Formula & Symmetry & Case & Functional & Remark & Calculated direct gap Eg,dir [eV] & lab value \\
\hline
8H-SiC & - & - & DD-RSH-CAM & - & 4.112 & SiC (3C, F-43m): smallest direct gap = 6.0 eV (298 K) \\
KLiZn3O4 & Cm & - & HSE06 & - & 3.344 & - \\
V2MoO8 & Cmm2 & -1% biaxial strain in the (001) plane & LDA & doubtful: it relaxed to a cell whose proportions differ from the given one's by over 8% & 1.026 & - \\
Rb2HfIBr5 & I4mm & [110]–[001] shear strain: +1.5% & HSE06 & - & 3.789 & - \\
monoclinic WO3 & P21/c & - & HISS+SOC & doubtful: the cells may differ in a second way, such as a distortion that only some of them made, so their differences needn't come from the stated change & 3.364 & smallest direct gap = 3.5 eV (direct optical gap, photoelectrochemical) \\
rhombohedral Bi2Se3 & R-3m & +2.4% [11-20] uniaxial strain, lateral dimensions fixed & sX-LDA & - & 0.610 & unstrained Bi2Se3 (tetradymite, R-3m): band gap = 0.27 eV (298 K) \\
Mo2SSeTe2 & R3m & +1.2% biaxial strain in the (0001) plane & r2SCAN+rVV10+SOC & - & 0.788 & - \\
3R-MoSe2 & - & ε_[1-100] = +1%, uniaxial & DD-RSH-CAM & - & 1.970 & unstrained MoSe2 (2H, P63/mmc): smallest direct gap = 1.6 eV \\